Simulation summary

According to HSE12, orthorhombic Co<sub>2</sub>Fe<sub>6</sub>NiSi<sub>3</sub> (space group No. 44) (remark: doubtful: the reference from which the result counts may be unsound) has a mixing energy relative to Fe<sub>2</sub>CoSi and Fe<sub>2</sub>NiSi in the F-43m structure of -12.31 meV atom⁻¹.